First-principles data

## SrAl2ZrO6 (R32), at 4 GPa
PET-OMAD-S (machine-learned potential) results
V/N: 10 A^3/atom

## Cd1 Hg1 Te3 Zn1 (No. 156)
Stillinger-Weber (force field) results
V/N: 32 A^3/atom